Relaxed structures from a DFT study of Al on Si's site next to interstitial H in SiO2 (P3221)

They can include metastable forms and reference structures, such as a clean host or a free molecule. Learned potentials proposed many of the starting structures, and made any amorphous part.

A periodic cell (AlHO192Si95, charge +1, net moment 1 μB), relaxed in r2SCAN:
289
Lattice="-12.2978 4.2601 -10.8319 2.4596 12.7802 -10.8319 2.4596 -4.2601 -16.2478" pbc="T T T"
O -5.981 11.669 -34.926
Si -3.603 10.771 -32.483
O -7.071 11.022 -31.872
O -2.14 10.998 -31.852
O -4.613 10.262 -31.332
Si -8.54 6.283 -30.698
Si -6.075 10.519 -30.699
Si -1.142 10.509 -30.679
O -9.081 4.905 -30.056
O -6.616 9.146 -30.055
O -1.661 9.123 -30.041
O -8.487 7.396 -29.529
O -3.55 7.367 -29.522
O -6.001 11.644 -29.544
Si -7.542 8.53 -28.883
Si -2.615 8.515 -28.885
Si -5.055 12.78 -28.905
O -3.55 9.67 -28.262
O 1.34 9.687 -28.255
O -6.023 5.382 -28.239
O -8.475 9.667 -28.222
O -9.258 3.749 -27.666
O -6.59 7.901 -27.739
O -1.69 7.905 -27.707
O -9.06 12.175 -27.721
O -4.146 12.167 -27.719
Al -8.489 2.334 -27.147
Si -6.075 6.519 -27.089
Si -1.164 6.519 -27.077
Si -8.541 10.795 -27.067
Si -3.621 10.779 -27.089
O -9.549 6.753 -26.468
O -4.613 6.751 -26.45
O 0.3 6.759 -26.44
O -7.076 11.033 -26.435
O -2.163 11.022 -26.444
O -7.003 2.557 -26.331
H -9.618 0.514 -26.082
O -9.646 1.485 -25.95
O -7.076 14.47 -25.967
O -7.079 6.037 -25.92
O -2.155 6.013 -25.906
O -4.619 10.265 -25.926
O 0.288 10.276 -25.904
Si 1.278 6.234 -25.268
Si -8.545 6.273 -25.296
Si -3.619 6.257 -25.277
Si -6.076 10.507 -25.28
Si -1.178 10.519 -25.269
Si -8.528 14.73 -25.316
Si -6 1.995 -25.217
O 0.761 4.838 -24.656
O -6.607 9.121 -24.65
O -9.074 13.362 -24.665
O -6.538 0.595 -24.612
O -9.04 4.881 -24.644
O -4.144 4.869 -24.639
O -1.697 9.132 -24.637
O 3.133 9.107 -24.607
O -4.14 13.388 -24.643
O -1.113 3.098 -24.098
O 1.315 7.321 -24.069
O -8.495 7.385 -24.125
O -3.559 7.366 -24.103
O -5.994 11.608 -24.1
O -1.105 11.637 -24.105
O -8.408 15.833 -24.144
O -5.939 3.068 -24.009
Si -0.17 4.246 -23.471
Si -9.957 4.269 -23.472
Si -7.544 8.518 -23.48
Si -2.621 8.512 -23.464
Si -5.058 12.758 -23.473
Si -7.487 0.012 -23.435
Si -5.029 4.276 -23.43
Si 2.223 8.474 -23.416
O -8.429 1.175 -22.837
O -3.532 1.174 -22.835
O -5.992 5.404 -22.81
O -1.096 5.403 -22.838
O 3.814 5.402 -22.824
O 1.304 9.634 -22.791
O -8.469 9.672 -22.837
O -3.557 9.654 -22.819
O -6.006 13.893 -22.826
O -6.58 -0.604 -22.259
O 0.768 3.641 -22.304
O -9.033 3.661 -22.299
O -4.074 3.683 -22.272
O -6.614 7.899 -22.312
O -1.672 7.903 -22.307
O 3.207 7.89 -22.282
O -9.05 12.172 -22.306
O -4.114 12.162 -22.306
Si -8.513 2.278 -21.653
Si -3.576 2.277 -21.652
Si 1.306 2.263 -21.666
Si -6.076 6.532 -21.652
Si -1.152 6.517 -21.667
Si -8.524 10.786 -21.669
Si -3.605 10.776 -21.658
Si -6.064 15.026 -21.68
Si 3.756 6.509 -21.649
Si 1.287 10.776 -21.64
O -7.057 2.511 -21.007
O -2.118 2.501 -21.01
O 2.773 2.52 -21.047
O -9.537 6.741 -21.038
O 0.313 6.746 -21.031
O -4.617 6.781 -21.013
O -7.062 11.034 -21.038
O -2.14 11.007 -21.025
O -9.589 15.452 -20.948
O -9.528 1.766 -20.507
O -4.59 1.776 -20.499
O 0.329 1.759 -20.48
O -7.076 6.023 -20.49
O -2.155 6.024 -20.5
O 2.771 6.004 -20.475
O -9.52 10.287 -20.497
O -4.606 10.291 -20.487
O -7.128 14.575 -20.549
O 0.316 10.296 -20.446
Si -6.049 1.998 -19.851
Si -8.541 6.262 -19.857
Si -3.613 6.264 -19.855
Si 1.303 6.252 -19.851
Si -6.073 10.53 -19.863
Si -1.128 2.001 -19.833
Si -1.161 10.518 -19.836
Si -8.553 14.822 -19.85
O -6.561 0.6 -19.233
O -1.666 0.615 -19.208
O -9.065 4.884 -19.206
O -4.137 4.873 -19.229
O 0.778 4.874 -19.204
O -6.61 9.146 -19.236
O -1.683 9.131 -19.205
O 3.245 9.137 -19.224
O -9.103 13.44 -19.246
O -4.116 13.387 -19.197
O -3.547 -1.145 -18.69
O 1.299 -1.064 -18.728
O -10.94 3.124 -18.708
O -5.994 3.105 -18.675
O -1.08 3.117 -18.664
O -8.481 7.388 -18.7
O -3.548 7.368 -18.677
O 1.366 7.38 -18.697
O -6.017 11.647 -18.696
O -1.115 11.64 -18.674
Si -2.624 0.014 -18.055
Si 2.221 0.096 -18.068
Si -5.064 4.267 -18.052
Si -7.538 8.532 -18.065
Si 2.304 8.525 -18.059
Si -10.001 12.788 -18.061
Si -10.007 4.263 -18.049
Si -0.17 4.289 -18.032
Si -2.625 8.526 -18.039
Si -5.074 12.781 -18.045
O -8.444 1.168 -17.465
O 1.277 1.281 -17.509
O -3.566 1.163 -17.433
O -10.944 5.401 -17.392
O -6.003 5.417 -17.425
O -1.116 5.45 -17.435
O -8.475 9.671 -17.414
O -3.57 9.678 -17.422
O 1.361 9.671 -17.427
O -6.011 13.945 -17.431
O -1.706 -0.593 -16.866
O -9.077 3.639 -16.883
O -4.13 3.664 -16.878
O -6.586 7.922 -16.909
O -1.7 7.933 -16.853
O -9.039 12.18 -16.915
O -4.167 12.168 -16.858
O 0.773 12.173 -16.885
O 0.74 3.726 -16.818
Si -8.531 2.252 -16.272
Si -3.619 2.269 -16.253
Si 1.271 2.309 -16.257
Si -6.052 6.544 -16.268
Si -8.532 10.795 -16.255
Si 1.297 10.783 -16.258
Si -1.2 -1.988 -16.25
Si -10.989 6.535 -16.241
Si -1.164 6.541 -16.241
Si -3.63 10.778 -16.239
O 0.269 -1.759 -15.597
O -7.085 2.499 -15.607
O -2.158 2.485 -15.612
O -9.522 6.766 -15.611
O -4.59 6.777 -15.63
O 0.3 6.775 -15.606
O -7.072 11.023 -15.611
O -2.165 11.017 -15.608
O 2.765 11.012 -15.625
O -4.621 1.761 -15.091
O 0.302 1.75 -15.088
O -2.148 6.015 -15.07
O -7.043 6.055 -15.089
O 2.759 6.053 -15.059
O -9.536 10.308 -15.084
O -4.62 10.26 -15.072
O 0.304 10.283 -15.085
Si -8.509 6.254 -14.461
Si 1.188 -2.3 -14.406
Si -6.079 1.995 -14.447
Si -1.159 1.99 -14.444
Si -3.614 6.264 -14.448
Si 1.291 6.278 -14.43
Si -6.082 10.509 -14.44
Si -1.158 10.522 -14.447
O -9.003 4.828 -13.886
O -1.676 0.605 -13.796
O -4.158 4.884 -13.815
O 0.775 4.889 -13.793
O -6.62 9.126 -13.806
O -1.672 9.145 -13.788
O 1.465 -1.179 -13.313
O -6.014 3.107 -13.275
O -1.095 3.113 -13.285
O -8.47 7.337 -13.256
O -3.553 7.379 -13.279
O 1.336 7.395 -13.255
O -1.082 11.654 -13.292
Si -9.933 4.22 -12.712
Si -2.621 -0.004 -12.633
Si -5.076 4.257 -12.643
Si -0.16 4.257 -12.638
Si -7.538 8.503 -12.631
Si -2.615 8.521 -12.634
Si 2.307 8.523 -12.635
Si -0.171 12.808 -12.642
O -10.856 5.347 -12.062
O -3.552 1.145 -11.991
O 1.362 1.119 -12.009
O -6.016 5.397 -11.993
O -1.1 5.394 -11.987
O -3.556 9.664 -11.995
O 1.431 9.709 -11.97
O -1.686 -0.629 -11.47
O -8.986 3.629 -11.538
O -4.135 3.648 -11.48
O 0.776 3.626 -11.48
O -6.596 7.897 -11.464
O -1.682 7.902 -11.468
O 0.749 12.201 -11.452
Si 1.298 2.244 -10.841
Si -3.613 2.268 -10.83
Si -6.049 6.52 -10.833
Si -1.15 6.52 -10.83
Si 1.282 10.818 -10.813
O 0.311 -1.779 -10.219
O -7.085 2.475 -10.171
O -2.151 2.506 -10.194
O -4.58 6.757 -10.214
O 0.318 6.761 -10.207
O 0.301 1.739 -9.673
O -4.611 1.774 -9.658
O 0.291 10.29 -9.655
O -7.007 6.012 -9.626
O -2.133 6.024 -9.645
Si 1.306 -2.261 -9.036
Si -6.069 1.995 -9.009
Si -1.156 1.993 -9.029
Si -3.603 6.249 -9.026
Si 1.312 6.26 -9.035
O -1.693 0.613 -8.391
O -4.137 4.862 -8.401
O 0.782 4.878 -8.395
O -6.019 3.124 -7.852
O -1.079 3.108 -7.862
O 1.37 7.379 -7.87
Si -2.625 0.003 -7.22
Si -5.073 4.269 -7.223
Si -0.15 4.263 -7.227
O -3.562 1.154 -6.587
O -1.092 5.402 -6.582
O 0.791 3.655 -6.06
O -4.147 3.655 -6.049
Si -3.621 2.269 -5.421
O -2.145 2.5 -4.807
O -4.596 1.763 -4.236
O 0.312 1.807 -4.221
Si -1.162 2.04 -3.611
O -1.668 0.662 -2.942

A periodic cell (AlHO192Si95), relaxed in r2SCAN:
289
Lattice="-12.2978 4.2601 -10.8319 2.4596 12.7802 -10.8319 2.4596 -4.2601 -16.2478" pbc="T T T"
O -5.978 11.658 -34.919
Si -3.608 10.775 -32.483
O -7.072 11.022 -31.865
O -2.146 10.999 -31.848
O -4.614 10.26 -31.329
Si -8.547 6.271 -30.693
Si -6.074 10.518 -30.696
Si -1.144 10.509 -30.68
O -6.615 9.145 -30.054
O -1.664 9.124 -30.037
O -8.483 7.387 -29.525
O -3.552 7.367 -29.522
O -5.999 11.642 -29.54
Si -7.539 8.522 -28.882
Si -2.617 8.513 -28.883
Si -5.052 12.782 -28.904
O -3.552 9.666 -28.254
O 1.346 9.681 -28.252
O -6.013 5.383 -28.243
O -8.471 9.661 -28.221
O -6.582 7.899 -27.74
O -1.692 7.901 -27.706
O -9.06 12.169 -27.724
O -4.142 12.166 -27.72
O -9.223 3.791 -27.64
Al -8.446 2.351 -27.18
Si -6.071 6.513 -27.09
Si -1.165 6.516 -27.073
Si -8.539 10.791 -27.068
Si -3.62 10.779 -27.085
O -9.551 6.756 -26.465
O -4.609 6.748 -26.448
O 0.298 6.758 -26.437
O -7.076 11.031 -26.434
O -2.16 11.019 -26.443
O -6.984 2.562 -26.347
H -9.597 0.532 -26.122
O -9.626 1.497 -25.963
O -7.075 14.473 -25.965
O -7.076 6.043 -25.92
O -2.154 6.011 -25.901
O -4.617 10.274 -25.919
O 0.292 10.272 -25.905
Si -3.621 6.248 -25.271
Si 1.283 6.236 -25.27
Si -8.543 6.272 -25.3
Si -6.075 10.517 -25.274
Si -1.172 10.517 -25.269
Si -8.522 14.737 -25.306
Si -6.008 2.002 -25.232
O 0.768 4.842 -24.651
O -9.07 13.359 -24.668
O -6.537 0.592 -24.618
O -9.035 4.89 -24.632
O -4.142 4.866 -24.631
O -6.601 9.131 -24.641
O -1.693 9.132 -24.633
O 3.151 9.109 -24.613
O -4.134 13.386 -24.639
O -1.111 3.103 -24.107
O 1.326 7.329 -24.076
O -8.492 7.392 -24.132
O -3.559 7.367 -24.104
O -6.001 11.624 -24.1
O -1.1 11.635 -24.106
O -8.42 15.829 -24.131
O -5.928 3.047 -23.992
Si -0.168 4.245 -23.472
Si -9.953 4.264 -23.471
Si -7.541 8.517 -23.479
Si -2.622 8.512 -23.464
Si -5.065 12.774 -23.468
Si -7.48 0.014 -23.448
Si -5.033 4.254 -23.428
Si 2.238 8.481 -23.425
O -8.433 1.166 -22.84
O -3.524 1.181 -22.828
O -5.992 5.394 -22.809
O -1.093 5.403 -22.838
O 3.816 5.402 -22.823
O 1.315 9.638 -22.797
O -8.468 9.667 -22.831
O -3.555 9.657 -22.82
O -6.004 13.916 -22.831
O -6.584 -0.604 -22.259
O 0.767 3.638 -22.305
O -9.035 3.655 -22.294
O -4.062 3.7 -22.259
O -6.611 7.893 -22.314
O -1.675 7.902 -22.305
O 3.212 7.892 -22.284
O -9.048 12.168 -22.307
O -4.126 12.164 -22.302
Si -8.511 2.268 -21.658
Si -3.575 2.288 -21.651
Si 1.309 2.262 -21.662
Si -6.073 6.522 -21.658
Si -1.154 6.515 -21.666
Si -8.524 10.784 -21.667
Si -3.609 10.78 -21.659
Si -6.083 15.051 -21.684
Si 3.758 6.51 -21.649
Si 1.29 10.776 -21.644
O -7.06 2.504 -21.004
O -2.116 2.504 -21.005
O 2.773 2.527 -21.042
O -9.537 6.734 -21.039
O 0.311 6.747 -21.03
O -4.617 6.779 -21.013
O -7.062 11.029 -21.034
O -2.145 11.012 -21.024
O -9.583 15.438 -20.947
O -9.529 1.757 -20.511
O -4.587 1.778 -20.497
O 0.329 1.76 -20.479
O -7.074 6.023 -20.49
O -2.154 6.023 -20.497
O 2.769 6.007 -20.477
O -9.521 10.287 -20.495
O -4.606 10.287 -20.486
O 0.311 10.295 -20.456
O -7.122 14.555 -20.543
Si -6.047 1.996 -19.852
Si -8.538 6.258 -19.86
Si -3.614 6.262 -19.855
Si 1.302 6.252 -19.851
Si -6.072 10.527 -19.859
Si -1.127 1.999 -19.832
Si -1.162 10.521 -19.839
Si -8.544 14.817 -19.847
O -6.555 0.597 -19.23
O -1.666 0.615 -19.205
O 3.205 0.636 -19.23
O -9.059 4.879 -19.208
O -4.137 4.874 -19.223
O 0.778 4.874 -19.203
O -6.607 9.145 -19.227
O -1.683 9.134 -19.206
O 3.242 9.137 -19.223
O -9.101 13.434 -19.243
O -4.127 13.4 -19.204
O -3.547 -1.146 -18.688
O 1.316 -1.086 -18.706
O -10.933 3.122 -18.709
O -5.995 3.104 -18.677
O -1.079 3.115 -18.662
O -8.482 7.388 -18.706
O -3.548 7.371 -18.681
O 1.364 7.381 -18.698
O -6.013 11.646 -18.694
O -1.112 11.641 -18.676
Si -2.622 0.011 -18.052
Si -5.067 4.264 -18.051
Si -7.541 8.528 -18.062
Si 2.303 8.524 -18.058
Si -10.001 12.787 -18.06
Si 2.238 0.075 -18.047
Si -10.001 4.262 -18.048
Si -0.166 4.284 -18.03
Si -2.624 8.526 -18.041
Si -5.075 12.787 -18.047
O -8.441 1.166 -17.462
O 1.277 1.269 -17.51
O -3.565 1.159 -17.427
O -10.938 5.402 -17.4
O -6.008 5.413 -17.423
O -1.112 5.446 -17.432
O -8.477 9.67 -17.416
O -3.567 9.678 -17.419
O 1.36 9.668 -17.423
O -6.014 13.941 -17.424
O -1.705 -0.6 -16.865
O -9.07 3.638 -16.884
O -4.132 3.661 -16.878
O -6.596 7.914 -16.904
O -1.698 7.931 -16.857
O -9.043 12.176 -16.911
O -4.158 12.171 -16.868
O 0.775 12.168 -16.885
O 0.743 3.718 -16.819
Si -1.191 -1.993 -16.25
Si -8.53 2.251 -16.268
Si -3.62 2.267 -16.25
Si 1.275 2.297 -16.263
Si -6.065 6.535 -16.261
Si -8.539 10.789 -16.251
Si 1.302 10.782 -16.253
Si -10.988 6.531 -16.241
Si -1.165 6.539 -16.241
Si -3.629 10.782 -16.241
O 0.273 -1.761 -15.596
O -7.079 2.494 -15.61
O -2.157 2.488 -15.613
O -9.521 6.759 -15.611
O -4.599 6.774 -15.63
O 0.297 6.774 -15.603
O -7.079 11.016 -15.606
O -2.166 11.018 -15.604
O 2.768 11.006 -15.623
O 0.302 1.749 -15.089
O -4.617 1.76 -15.085
O -7.051 6.039 -15.085
O -2.153 6.016 -15.073
O 2.758 6.049 -15.061
O -9.542 10.3 -15.084
O -4.623 10.267 -15.075
O 0.302 10.282 -15.084
Si -8.52 6.236 -14.451
Si 1.215 -2.302 -14.421
Si -6.078 1.994 -14.444
Si -1.156 1.991 -14.447
Si -3.62 6.263 -14.449
Si 1.292 6.277 -14.429
Si -6.086 10.505 -14.437
Si -1.157 10.522 -14.444
O -9.011 4.817 -13.869
O -1.678 0.608 -13.796
O -4.16 4.884 -13.814
O 0.775 4.889 -13.792
O -6.612 9.121 -13.8
O -1.674 9.143 -13.789
O 1.472 -1.181 -13.319
O -6.012 3.107 -13.274
O -1.094 3.114 -13.286
O -8.466 7.335 -13.26
O -3.555 7.381 -13.284
O 1.341 7.393 -13.255
O -1.082 11.646 -13.283
Si -9.977 4.248 -12.694
Si -2.62 -0.002 -12.633
Si -5.081 4.261 -12.64
Si -0.159 4.255 -12.637
Si -7.535 8.492 -12.627
Si -2.617 8.518 -12.634
Si 2.313 8.523 -12.637
Si -0.163 12.805 -12.647
O -10.922 5.382 -12.119
O -3.553 1.141 -11.988
O 1.358 1.109 -12.006
O -6.019 5.395 -11.986
O -1.096 5.391 -11.983
O -3.554 9.663 -11.993
O 1.432 9.704 -11.971
O -1.682 -0.627 -11.473
O -9.041 3.649 -11.507
O -4.13 3.649 -11.485
O 0.779 3.62 -11.484
O -6.589 7.893 -11.462
O -1.683 7.898 -11.47
O 0.757 12.197 -11.456
Si 1.298 2.236 -10.842
Si -3.618 2.269 -10.83
Si -6.053 6.513 -10.817
Si -1.149 6.518 -10.827
Si 1.29 10.816 -10.816
O 0.31 -1.777 -10.214
O -7.097 2.496 -10.176
O -2.157 2.503 -10.19
O -4.566 6.751 -10.229
O 0.322 6.766 -10.21
O 0.297 1.739 -9.675
O -4.624 1.78 -9.664
O 0.292 10.288 -9.662
O -6.989 6.015 -9.602
O -2.125 6.024 -9.638
Si 1.309 -2.263 -9.036
Si -6.083 2.011 -9.016
Si -1.158 1.994 -9.026
Si -3.604 6.25 -9.032
Si 1.31 6.261 -9.035
O -1.692 0.612 -8.389
O -4.133 4.865 -8.398
O 0.777 4.88 -8.4
O -6.021 3.132 -7.853
O -1.078 3.109 -7.86
O 1.367 7.379 -7.868
Si -2.624 0.005 -7.216
Si -5.073 4.275 -7.222
Si -0.145 4.261 -7.224
O -3.56 1.153 -6.582
O -1.086 5.4 -6.577
O -4.148 3.652 -6.051
O 0.804 3.654 -6.068
Si -3.615 2.271 -5.416
O -2.15 2.508 -4.794
O -4.601 1.761 -4.239
O 0.303 1.798 -4.24
Si -1.158 2.04 -3.604
O -1.679 0.65 -2.961
